DFT results

| compound | case | theory | remark | result |
|---|---|---|---|---|
| Pt on Ta's site in amorphous TaB2 | mean over sites | RPBE on r2SCAN geometries | not checked against measurements; a learned potential made the glass; some hops differ from the host atom's; only 2 sites gave a value; sites were chosen for an easy hop of the host's atom | dopant–vacancy pair binding energy, adjacent Ta vacancy, positive if attractive 0.19 eV; relative activation energy for vacancy hopping vs Ta (barrier difference less binding) -1.76 eV |
| Bi atom occupying an Ta site in amorphous Ta4N | unweighted average over sites | PBEsol on r2SCAN geometries | not checked against measurements; a learned potential made the glass; some hops differ from the host atom's; only 2 sites gave a value; sites were chosen for an easy hop of the host's atom | dopant–vacancy pair binding energy, adjacent Ta vacancy, positive if attractive 0.59 eV |